## intermetallic CoRhPt$_{2}$ in P4/mmm
DFT-r2SCAN results
net magnetization: 0.8 Bohr magnetons per atom